Relaxed structures from a DFT study of Ba on Hf's site next to interstitial F in HfO2 (P21/c)

They can include metastable forms, forms that only their symmetry keeps from distorting, and reference structures, such as a clean host or a free molecule. Many lattices were held, and may come from another functional. Learned potentials proposed many of the starting structures, and made any amorphous part.

A supercell with the defect (1 Ba, 1 F, 47 Hf and 96 O atoms, net moment 1 μB), relaxed in HSE06:
145
Lattice="-4.2489 10.3633 -5.2169 4.2489 10.3633 5.2169 11.0918 -5.1816 -5.2374" pbc="T T T"
Hf 7.571 5.362 -8.92
O 6.106 6.52 -7.925
O 6.668 9.058 -7.763
O 6.643 3.864 -7.735
O 8.524 6.055 -7.122
O 8.45 0.865 -7.027
O 3.344 6.022 -7.012
O 8.422 11.22 -7.017
Hf 5.075 10.139 -6.756
Hf 5.054 4.963 -6.735
Hf 7.281 2.375 -6.306
Hf 2.2 7.566 -6.312
Hf 7.327 7.551 -6.344
O 9.066 8.627 -6.157
O 9.015 -1.742 -6.058
O 3.935 3.412 -6.058
O 9.015 3.45 -6.078
O -1.131 8.512 -6.061
O 3.924 8.63 -6.038
O 10.786 -3.977 -5.398
O 10.827 1.318 -5.361
O 0.86 11.453 -5.405
O 5.738 1.24 -5.339
O 0.65 6.396 -5.33
O 5.747 6.426 -5.34
O 10.83 6.443 -5.281
O 5.745 11.598 -5.342
O 10.851 11.616 -5.324
O 6.228 3.922 -5.138
O 1.131 9.016 -5.068
O 6.238 9.086 -5.136
O 8.052 6.906 -4.478
O 8.028 1.737 -4.43
O 2.946 6.907 -4.428
O -1.556 10.478 -4.382
O 2.982 12.083 -4.406
O 8.031 12.087 -4.413
Hf 9.769 -2.37 -4.179
Hf 9.73 2.834 -4.164
Hf -0.376 7.845 -4.175
Hf 4.67 2.789 -4.141
Hf 4.683 7.959 -4.147
Hf 9.769 7.98 -4.146
F -2.975 12.594 -4.117
Hf 4.672 13.161 -4.141
Hf 9.733 13.156 -4.145
Ba -0.604 12.982 -4.034
Hf 6.858 0.212 -3.686
Hf 11.838 0.288 -3.729
Hf 1.818 5.372 -3.715
Hf 6.863 5.393 -3.709
Hf 11.981 5.399 -3.678
Hf 1.85 10.542 -3.685
Hf 6.875 10.559 -3.704
Hf 11.964 10.568 -3.693
Hf 6.871 15.763 -3.703
O 8.6 4.348 -3.45
O 3.548 4.364 -3.498
O 8.606 -0.869 -3.442
O -1.705 9.399 -3.419
O 3.519 9.449 -3.401
O 8.605 9.496 -3.446
O 3.492 14.672 -3.43
O 8.606 14.695 -3.436
O 5.303 1.331 -2.741
O 10.369 1.374 -2.742
O 0.2 6.439 -2.736
O 5.315 6.505 -2.723
O 10.411 6.535 -2.717
O 5.343 11.686 -2.732
O 10.405 11.712 -2.725
O 5.312 16.885 -2.724
O 0.628 3.839 -2.569
O 5.809 3.83 -2.559
O 5.778 -1.326 -2.481
O 10.891 3.855 -2.514
O 0.612 8.921 -2.506
O 5.822 9.004 -2.508
O 10.888 9.032 -2.482
O 0.403 11.445 -2.474
O 5.8 14.2 -2.512
O 0.74 14.312 -2.332
O 7.642 0.865 -1.837
O 12.706 6.031 -1.809
O 2.513 6.069 -1.826
O 7.622 6.053 -1.829
O 7.613 11.201 -1.803
O 2.664 11.288 -1.814
O 2.522 16.403 -1.808
O 2.458 0.879 -1.724
Hf -0.935 4.989 -1.56
Hf 4.225 15.317 -1.559
Hf 4.192 -0.236 -1.472
Hf 4.234 4.931 -1.532
Hf 9.334 4.97 -1.531
Hf 4.265 10.139 -1.517
Hf 9.323 10.132 -1.524
Hf -0.866 15.403 -1.473
Hf -0.84 10.155 -1.439
Hf 1.223 2.452 -1.207
Hf 6.463 2.382 -1.095
Hf 11.534 2.379 -1.091
O 2.911 3.482 -1.072
Hf 1.347 7.544 -1.102
Hf 6.439 7.531 -1.075
Hf 11.539 7.555 -1.082
Hf 1.365 12.722 -1.057
Hf 6.45 12.727 -1.09
Hf 1.359 17.908 -1.084
O 8.222 3.43 -0.834
O 13.264 3.433 -0.824
O 8.155 8.628 -0.8
O 3.038 8.652 -0.787
O 3.072 13.822 -0.802
O 9.979 6.428 -0.109
O 4.838 6.466 -0.103
O 4.903 11.611 -0.106
O 0.168 4.034 0.025
O 5.487 4.011 -0.025
O 10.493 3.929 0.107
O 0.239 9.125 0.124
O 5.368 9.111 0.126
O 10.453 9.095 0.123
O 5.381 14.275 0.09
O 0.213 19.433 0.116
O 0.212 14.286 0.173
O 7.171 6.891 0.807
O 12.291 6.918 0.806
O 2.074 12.074 0.808
O 7.179 12.1 0.826
O 2.072 17.244 0.815
O 2.043 6.921 0.851
Hf 3.789 13.174 1.047
Hf 3.816 7.997 1.087
Hf 8.878 7.989 1.095
Hf 5.987 5.355 1.517
Hf 6.019 10.586 1.542
O 2.719 4.827 1.62
O 2.609 9.489 1.804
O 7.723 9.511 1.819
O 2.582 14.664 1.798
O 4.458 6.558 2.531
O 4.428 11.707 2.473
O 4.933 9.04 2.729
Hf 3.336 10.112 3.684
